Task: estimate the RPBE result for the (100) Mn2FeRh4Sb surface (No. 59).
Answer: adsorption energy of O by RPBE -0.17 eV